Relaxed structures from a DFT study of a free-standing 2 nm thick (101) film of Al3Zr (I4/mmm); D023 structure, 41 atomic layers, both faces Al-terminated and cut 0.49 Å above the next Al layer

They can include metastable forms, forms that only their symmetry keeps from distorting, and reference structures, such as a clean host or a free molecule. Many lattices were held, and may come from another functional.

A film (31 Al and 10 Zr atoms), relaxed in PBEsol:
41
Lattice="3.998 0 0 1.999 8.8363 0 0 0 34.5" pbc="T T F"
Al 3.998 4.237 7.501
Al 1.999 6.287 8.065
Al 3.998 8.234 8.555
Zr 3.998 1.626 8.916
Al 1.999 3.626 9.379
Zr 3.998 5.618 10.028
Al 1.999 7.792 10.452
Al 1.999 1.078 10.864
Al 3.998 3.138 11.359
Al 1.999 5.199 11.911
Al 3.998 7.349 12.393
Zr 3.998 0.72 12.888
Al 1.999 2.693 13.346
Zr 3.998 4.674 13.83
Al 1.999 6.895 14.335
Al 1.999 0.142 14.812
Al 3.998 2.246 15.298
Al 1.999 4.357 15.794
Al 3.998 6.45 16.272
Zr 1.999 8.656 16.794
Al 1.999 1.809 17.25
Zr 3.998 3.798 17.706
Al 1.999 6.005 18.228
Al 3.998 8.097 18.706
Al 3.998 1.372 19.202
Al 1.999 3.476 19.688
Al 3.998 5.559 20.165
Zr 1.999 7.78 20.67
Al 1.999 0.924 21.154
Zr 3.998 2.898 21.612
Al 1.999 5.105 22.107
Al 3.998 7.255 22.589
Al 3.998 0.48 23.141
Al 1.999 2.54 23.636
Al 3.998 4.662 24.048
Zr 1.999 6.837 24.472
Al 3.998 8.828 25.121
Zr 3.998 1.992 25.584
Al 1.999 4.22 25.945
Al 3.998 6.167 26.435
Al 1.999 8.217 26.999

A film (31 Al and 10 Zr atoms), relaxed in r2SCAN:
41
Lattice="3.998 0 0 1.999 8.8363 0 0 0 34.5" pbc="T T F"
Al 3.998 4.3 7.457
Al 1.999 6.3 8.029
Al 3.998 8.234 8.54
Zr 3.998 1.648 8.866
Al 1.999 3.651 9.335
Zr 3.998 5.631 10.011
Al 1.999 7.805 10.429
Al 1.999 1.082 10.833
Al 3.998 3.148 11.335
Al 1.999 5.219 11.901
Al 3.998 7.363 12.38
Zr 3.998 0.73 12.874
Al 1.999 2.701 13.333
Zr 3.998 4.682 13.82
Al 1.999 6.9 14.326
Al 1.999 0.139 14.801
Al 3.998 2.248 15.29
Al 1.999 4.361 15.79
Al 3.998 6.451 16.27
Zr 1.999 8.659 16.793
Al 1.999 1.809 17.25
Zr 3.998 3.795 17.707
Al 1.999 6.003 18.23
Al 3.998 8.093 18.71
Al 3.998 1.369 19.21
Al 1.999 3.479 19.699
Al 3.998 5.554 20.174
Zr 1.999 7.772 20.68
Al 1.999 0.917 21.167
Zr 3.998 2.888 21.626
Al 1.999 5.091 22.12
Al 3.998 7.235 22.599
Al 3.998 0.47 23.165
Al 1.999 2.536 23.667
Al 3.998 4.649 24.071
Zr 1.999 6.823 24.489
Al 3.998 8.803 25.165
Zr 3.998 1.97 25.634
Al 1.999 4.22 25.96
Al 3.998 6.154 26.471
Al 1.999 8.154 27.043
